First-principles data

Compound; Space group; Method; Result
Ba2MgPt2Sn3; No. 8; DFT-r2SCAN; "absorptive part of the interband relative permittivity at 0.5 eV 57; absorptive part of the interband relative permittivity at 0.75 eV 52; absorptive part of the interband relative permittivity at 1 eV 27; absorptive part of the interband relative permittivity at 1.25 eV 17; absorptive part of the interband relative permittivity at 1.5 eV 17; absorptive part of the interband relative permittivity at 2 eV 13"
Co2NbGa; No. 194; DFT-r2SCAN; "magnitude of e²qQ/h at the Nb site 38.2 MHz; maximum niobium nuclear quadrupole resonance (NQR) frequency 6.35 MHz; electric field gradient (EFG) Vzz at gallium nuclei 9.85 ×10²¹ V/m²; asymmetry parameter of the electric field gradient at Ga 0.17; magnitude of e²qQ/h at the Ga site 40.7 MHz; maximum gallium nuclear quadrupole resonance (NQR) frequency 20.5 MHz"
CrZr2Se4; No. 12; DFT-r2SCAN; largest magnetic moment from the spin density integrated over an atomic sphere 3.57 Bohr magnetons
CsK2In3F12; No. 166; DFT-r2SCAN; VB1–VB2 splitting 0.00 eV